Crystal & Symmetry & Case & Method & Remark & Vacuum work function [eV] \\
\hline
In₂TeMoO₈ & Cmmm & (100) facet, d_slab = 10.1 Å & GAM & doubtful & 6.55 \\